Within SevenNet-0 (machine-learned potential), Sb_Ge (site 7 of 9) in trigonal Sn2Ge9Si in P3m1 (1/36 substitution) is found to have an energy of substitution of 0.24 eV.